Computed values

KVCl6 (potassium vanadium chloride) (F-43m, no. 216), +2% uniaxial deformation along [111], cell otherwise fixed by HSE06 → calculated VBM–CBM gap 2.01 eV
SiP2O6F2 (P-3, no. 147), ε_biax = +1.5% in the (0001) plane by HSE06+D3 → calculated VBM–CBM gap 8.45 eV
WMoO6 (tungsten molybdenum oxide) (Cmmm, no. 65) by r2SCAN → calculated VBM–CBM gap 0.53 eV
CdCoF5 (cadmium cobalt fluoride) (Immm, no. 71), spins antiparallel between neighbouring (110) planes by LDA (remark: doubtful: the gap is so narrow that the bands may be crossed or inverted) → calculated VBM–CBM gap 0.04 eV